* V₂CAs MAX phase: r²SCAN+D4 lattice constant a 3.101 Å, lattice constant c 11.217 Å; vs expt.: a = 3.11, c = 11.3 Å (MAX phase)